Formula  Symmetry  System  Functional  Remark  Result
hexagonal TiPtGe  P6$_{3}$mc, #186  -  DFT (LDA)  -  density of states N(E) averaged over approximately E$_{F}$ ± 0.2 eV 0.335 states/eV per atom
orthorhombic NbZr$_{2}$C  Cmcm, #63  -  DFT (LDA)  -  density of states N(E) averaged over approximately E$_{F}$ ± 0.2 eV 0.841 states/eV per atom
hexagonal YPdP  P6$_{3}$/mmc, #194  -  DFT (r2SCAN)  without LO-TO splitting  highest phonon wavenumber at q = 0 (without LO–TO splitting) 313 cm^-1
rhombohedral CsAuH$_{2}$  R$\bar{3}$m, #166  -  DFT (r2SCAN)  doubtful: it relaxed to a cell whose proportions differ from the given one's by over 8%  average volume per atom 28.6 Å3/atom
orthorhombic Sc$_{2}$S$_{2}$Te  Immm, #71  (100)-plane biaxial strain: +4.5%, cell clamped out of plane  DFT (r2SCAN)  -  calculated band gap E$_{g}$ 1.12 eV
tetragonal CuIn$_{3}$P$_{2}$Se$_{2}$  P$\bar{4}$m2, #115  -  LAK  -  reciprocal of the direction-averaged inverse hole effective mass 0.316 m_e
chalcopyrite AgInSe2  I-42d  +1% biaxial strain in the (110) plane  DFT (r2SCAN)  -  lowest Γ-point phonon frequency excluding acoustic modes (imaginary reported as negative) 25.85 cm^-1
cubic ZnRhCuSi  F$\bar{4}$3m, #216  -  DFT-PBEsol  doubtful: the cell is unstable against strain in DFT  single-crystal elastic constant C11 153.7 GPa; single-crystal elastic constant C12 195.2 GPa; single-crystal elastic constant C44 66.57 GPa